Within HSE06 on r²SCAN geometries, a Ga atom (bonded to 4 O; 3.16 Å from the defect) at interstitial H (charge -1; as H on metal; nearest metals Ga at 1.5 Å, Ga at 2.4 Å, Ga at 3.1 Å, Ga at 3.2 Å and Ga at 3.3 Å) in Ga₂O₃ with an amorphous structure (remark: such values missed their lab check; a learned potential made the glass; usually not the lowest form at this charge) is found to have a gallium-71 quadrupolar coupling C_Q of -14.1 MHz.
A Ga atom (bonded to 6 O; 3.74 Å from the defect) at interstitial H (charge -1; as H on metal; nearest metals Ga at 1.7 Å, In at 1.8 Å, Ga at 2.3 Å, In at 2.8 Å and Ga at 3.6 Å) in amorphous indium-gallium oxide (1:5 In:Ga) was studied in HSE06 on r²SCAN geometries (remark: such values missed their lab check; a learned potential made the glass; usually not the lowest form at this charge), where its gallium-71 quadrupolar coupling C_Q equals 8.4 MHz.